Simulation summary

At the r2SCAN+rVV10 level, Re on Cd's site in wurtzite CdSe (space group P63mc) (remark: this charge state isn't settled) shows a nearest-neighbor Re-Se distance (charge state +2) of 2.39 angstrom and a rhenium displacement from the lattice site in the +2 charge state of 0.01 angstrom.